{"formula": "Cu4ICl3", "sg": "P-43m", "xc": "DFT-PBEsol", "mean atomic volume [Å³/atom]": 20.6}